Within hybrid DFT (HSE06), Ru_Si in 4H-silicon carbide (4H, charge state +1, S = 1/2, Si(h) site, approx. C1 symmetry) (remark: sensitive to the k-mesh) is found to have a total net spin on carbon atoms of 0.14 electrons, a total net spin on ruthenium atoms of 0.73 electrons and a total net spin on silicon atoms of 0.13 electrons.